Computed values

| formula | symmetry | case | method | remark | result |
|---|---|---|---|---|---|
| ordered Sn$_{0.3}$Ge$_{0.7}$ | I-4m2 | neutral Ge vacancy (VGe) (site 4 of 4), 30-atom host supercell | r2SCAN | - | mean outward shift of the defect site's first shell of neighbours -0.500 Å; largest shift of a host atom 1.973 Å |
| CuGaAl | P4/nmm | (100) surface, 16.3 Å film | BEEF-vdW | - | density of states within about 0.2 eV of the Fermi level 0.350 states/eV per atom |
| YPt$_3$P (100) | I4mm | 4.0 Å thick | r2SCAN | - | mean distance to the nearest neighbour 2.378 Å; distance between the film's outermost nuclei 4.116 Å; shortest distance between two atoms 2.250 Å |
| Sr$_2$AuGa$_4$Ge$_3$ | P-4m2 | Hg replacing Au (HgAu), sublattice concentration 1/4 | r2SCAN | - | density of states within about 0.4 eV of the Fermi level 0.283 states/eV per atom |
| SrInGeH | P3m1 | - | PET-OMAD-S+D3(BJ) (machine-learned potential) | - | shear modulus (Hill average) 30.05 GPa; Young's modulus (Hill average) 74.24 GPa; elastic constant C11 117.5 GPa; elastic constant C12 39.04 GPa; elastic constant C13 27.17 GPa; elastic constant C33 46.78 GPa |
| LaTlI | - | Ra replacing La (RaLa) in a sheet, sublattice concentration 1/8 | r2SCAN | doubtful: a reported test of magnetic order or of stability may not show what is said of it | mean distance from the doped site to its 6 nearest neighbours 3.514 Å |
| MgPt5Ga | P4/mmm | As substituting for Ga, 1 in 4 | AM05 | - | density of states within about 0.4 eV of the Fermi level 0.724 states/eV per atom |
| Hf8C3N2 | C2/m | - | optB88-vdW | - | density of states within about 0.4 eV of the Fermi level 0.396 states/eV per atom |
| RuTlF6 | R-3m | (11-20) surface, 11.5 Å film | PBEsol | - | net moment 0.38 μB/atom |
| InGaZnO$_4$ | Cm | - | r2SCAN | - | volume 11.7 Å³/atom |
| Zr$_2$Ni$_2$In (110) | Cmmm | 7.5 Å thick | r2SCAN | - | work function 3.63 eV |
| InAl5P4Sb2 | P3m1 | neutral Al vacancy (site 1 of 5), 48-atom cell | r2SCAN | - | mean outward shift of the defect site's first shell of neighbours -0.028 Å; largest shift of a host atom 0.171 Å |